Simulation summary

* PbTiO3 (Fd-3m): r²SCAN+U theoretical density 7.46 g/cm3, ΔE vs. competing phases 200 meV atom⁻¹, N(EF) 0.41 per eV per atom; vs observed: PbTiO3 (P4mm): density 7.9 g/cm³ (single crystal)
* Hf4TaN4 (No. 87): DFT-r2SCAN theoretical density 14.04 g/cm3, ΔE vs. competing phases 74 meV atom⁻¹, atomisation energy per atom 7.47 eV per atom, N(EF) 0.27 per eV per atom
* NaLi2Mg6Ga3Te12 (No. 121): r²SCAN+rVV10 theoretical density 4.12 g/cm3, ΔE vs. competing phases 22 meV atom⁻¹, atomisation energy per atom 3.12 eV per atom
* Ac16Ga8AsN23 (No. 3): r²SCAN+rVV10 theoretical density 9.11 g/cm3, ΔE vs. competing phases 55 meV atom⁻¹, atomisation energy per atom 5.33 eV per atom
* TiTa6MoP8 (No. 35): DFT-PBEsol theoretical density 10.10 g/cm3, ΔE vs. competing phases 6 meV atom⁻¹, N(EF) 0.06 per eV per atom
* beta-disilver selenide: DFT-r2SCAN theoretical density 8.11 g/cm3, ΔE vs. competing phases -60 meV atom⁻¹, atomisation energy per atom 2.89 eV per atom, N(EF) 0.02 per eV per atom; vs observed: density 8 g/cm³, cohesive energy 2.91 eV per atom (heats of formation)
* Zn3Ta6N4 (No. 166): DFT-r2SCAN theoretical density 13.21 g/cm3, ΔE vs. competing phases 193 meV atom⁻¹, atomisation energy per atom 6.21 eV per atom, N(EF) 0.62 per eV per atom
* Sc3MgAs4 (No. 221): DFT-r2SCAN theoretical density 4.61 g/cm3, ΔE vs. competing phases 102 meV atom⁻¹, atomisation energy per atom 4.41 eV per atom, N(EF) 0.45 per eV per atom
* RhHf7V7W5O48 (No. 1): DFT-r2SCAN theoretical density 4.79 g/cm3, ΔE vs. competing phases 16 meV atom⁻¹, atomisation energy per atom 6.59 eV per atom
* perovskite BaZrS3 (Pnma): r²SCAN+rVV10 theoretical density 4.34 g/cm3, ΔE vs. competing phases -32 meV atom⁻¹, atomisation energy per atom 5.65 eV per atom
* USc6C6 (No. 1): DFT-r2SCAN theoretical density 5.15 g/cm3, ΔE vs. competing phases 34 meV atom⁻¹, atomisation energy per atom 6.37 eV per atom
* Ru3Zn2Al2 (No. 139): DFT-r2SCAN theoretical density 8.63 g/cm3, atomisation energy per atom 4.53 eV per atom, N(EF) 0.705 per eV per atom